{"compound": "Ba3Ti2S7 (barium titanium sulfide)", "space_group": "I4/mmm", "method": "r2SCAN shifted to the HSE06 gap", "refractive index at long wavelengths": 3.20, "electronic permittivity": 10.3, "refractive index at 589 nm": 3.90, "birefringence at long wavelengths": 0.299, "birefringence at 589 nm": 0.095, "onset of direct absorption at 1 per μm [eV]": 0.82}
{"compound": "ZnAl2Se4 (zinc aluminum selenide)", "space_group": "P-42m", "method": "r²SCAN", "electron mass (in the ab plane) [m_e]": 0.24, "electron mass (along c) [m_e]": 0.19}
{"compound": "Mn2FeIr9", "space_group": "P4/mmm", "method": "r²SCAN", "mean Bader basin volume (Mn) [Å³]": 8.9, "mean Bader basin volume (Fe) [Å³]": 9.0, "mean Bader basin volume (Ir) [Å³]": 15.5}
{"compound": "intermetallic Mg2NbIr2", "space_group": "Cmmm", "method": "r²SCAN", "colour CIELAB (L*)": 82, "colour CIELAB (a*)": 0.00, "colour CIELAB (b*)": 0.00, "colour CIELAB (C*)": 1}